First-principles data

crystal & space group & case & theory & remark & result \\
\hline
Si(100)(2×1)-F, one F atop each dimer atom & - & etch step (*Si)2(*SiF)Si• + CCl4(g) → (*Si)2(*SiF)SiCl + CCl3(g) (the dangling bond taking Cl from CCl4), 1.18 nm² cell & HSE06-D3(BJ)//r2SCAN+rVV10 with a ωB97M-V cluster correction & r2SCAN+rVV10 missed its lab check on barriers; no saddle was found; semilocal DFT tends to lower or remove radicals' barriers; the barrier from the intact adsorbed state is unknown & overall barrier including desorption (largest rise from any state to a later one) 0.24 eV \\
ZB indium monophosphide & - & defect pair of a vacancy on the In sublattice and a vacancy on the P sublattice, charge -1, spin 1/2, about C3v symmetry, nucleus: P with 3 In at 2.51 to 2.53 Å, 4.83 Å from the atom with the most spin, mean of 3 alike & PBEsol on HSE06 geometries & this charge is never the stable one & ∫(ρ↑ − ρ↓) dV over the atom's Voronoi cell 0.006 electrons \\
the gas-phase dissociation CBrI2 → CI2 + Br & - & - & B2GP-PLYP-D3(BJ)//ωB97X-D3(BJ) & not checked against measurements & bond cleavage energy at 0 K 2.51 eV \\
atomic hydrogen incorporated interstitially just below the Si-terminated (101̄2) facet of TaSi₂ & - & 1.0 H atoms/nm², most stable site up to 2.15 Å deep & RPBE on rescaled rev-vdW-DF2 geometries & the same calculation in rev-vdW-DF2 missed its lab check on pure metals & absorption energy per H atom with respect to H₂ gas (negative when exothermic) 0.69 eV; energy relative to the adsorbed state H* 0.90 eV \\
Cu cluster with 6 atoms on Cu(100) & - & lowest heaped or upright form & r2SCAN+rVV10 & - & shortest intracluster Cu–Cu distance 2.38 Å; distance to the nearest surface Cu atom 2.38 Å; total Bader charge of the cluster -0.06 e; net spin magnetization of the cluster by Hirshfeld partitioning 0.0 μB; adhesion energy relative to the free cluster frozen in its supported geometry (positive = bound) 11.28 eV \\
gas-phase silyl group transfer between SiH₃N(CH₃)₂ and SiH₂Cl₂ producing CH₃N(CH₃)SiH₂SiHCl₂ and H₂ & - & - & transition-state theory with Eckart tunneling on ωB97M-V//ωB97X-D3(BJ) & not checked against measurements & common logarithm of the high-pressure limiting rate coefficient in cm³ molecule⁻¹ s⁻¹ at 100 °C -46.4; common logarithm of the high-pressure limiting rate coefficient in cm³ molecule⁻¹ s⁻¹ at 200 °C -39.9; common logarithm of the high-pressure limiting rate coefficient in cm³ molecule⁻¹ s⁻¹ at 300 °C -35.6; common logarithm of the high-pressure limiting rate coefficient in cm³ molecule⁻¹ s⁻¹ at 400 °C -32.5 \\
a shorted capacitor of tetragonal (P4mm) BaTiO3 (001) between SrO-ended SrRuO3(001) electrodes & - & 17 cation planes thick, ending in TiO2, cubic perovskite SrRuO3 strained to fit the film, abrupt single-domain model, with Zr in place of all the outermost cations at its top interface, at the bottom electrode & PBEsol with a finer k-mesh on r2SCAN+rVV10 geometries & the same calculation in r2SCAN+rVV10 missed its lab check; a band edge is near the Fermi level in r2SCAN+rVV10, so carriers may spill into the film; includes any change in the interface's bonding & electron barrier change ΔΦn upon polarization switching (away from the electrode minus toward it) 0.84 eV \\
cyclo[C(CHC)CH(O)CCHCHCH]_ad + O_ad → cyclo[C(CHC)CCHCHCCH(O)]_ad + OH_ad on the (101̄5) surface of Ru & - & - & rev-vdW-DF2 & not checked against measurements & ΔEr (each adsorbed species calculated separately) 0.50 eV \\
reaction Al(N(CH3)2)Cl* → Al(N(CH3)2)* + Cl* on Al-terminated θ-CuAl2(001) & - & - & harmonic transition-state theory on rev-vdW-DF2 & this method missed its lab check on barriers; the surface itself rearranges & log10 of the forward rate constant in s⁻¹ at 200 °C 4.3; log10 of the forward rate constant in s⁻¹ at 300 °C 5.7; log10 of the forward rate constant in s⁻¹ at 400 °C 6.7; base-10 logarithm of the per-site reverse rate constant in s⁻¹ at 300 °C and unit coverages 9.6 \\
gas-phase dissociative electron attachment e⁻ + Hf(iPr)Cl3 → Hf(iPr)Cl2⁻ + Cl & - & - & PBE0-D3(BJ)//ωB97X-D3(BJ) & not checked against measurements & reaction threshold energy from thermochemistry at 0 K 4.53 eV \\
the gas-phase dissociative ionization e⁻ + SnMe3(O2CH) → SnMe3⁺ + O2CH + 2 e⁻ & - & - & PBE0-D3(BJ)//ωB97X-D3(BJ) & not checked against measurements & reaction threshold energy from thermochemistry at 0 K 10.37 eV \\
gas-phase ion-pair formation e⁻ + SiH2(SMe) → SiH2⁺ + SMe⁻ + e⁻ & - & - & PBE0-D3(BJ)//ωB97X-D3(BJ) & not checked against measurements & reaction threshold energy from thermochemistry at 0 K 10.15 eV \\
hafnon (hafnium(IV) silicate) & - & In replacing Si & DFT-r2SCAN & this charge state isn't settled & on-site magnetic moment of In in the +2 charge state, integrated over the PAW sphere 0.00 μB \\
monoclinic zirconium oxide & No. 14 & C interstitial defect, in the lowest form on its migration path & DFT-HSE06 & not checked against measurements & relaxation volume ΔV_rel of the -2 charge state, Fermi energy at the valence band edge 9.5 Å^3; trace of the relaxation volume tensor for q = -2, EF at the CBM 10.6 Å^3 \\
reaction CpH* → (Cp)* + H* on Ru/Si-terminated CsCl-type RuSi(110) & - & - & RPBE//rev-vdW-DF2 & - & Ea from the adsorbed reactant 1.00 eV; TS energy vs. gas-phase reactant 0.90 eV \\
alpha-gallia & - & N replacing O, charge -1, no free-carrier scattering, 1e20 defects/cm³, averaged over directions & r2SCAN + T-matrix and Boltzmann transport & this method missed its lab check on dopants that give free carriers; the defect's scattering is probably a little low & κph at 300 K for a 20 nm phonon-boundary scattering length 5.84 W m-1 K-1; κph at 300 K for a 100 nm phonon-boundary scattering length 9.07 W m-1 K-1; κph at 300 K for a 1000 nm phonon-boundary scattering length 13.4 W m-1 K-1 \\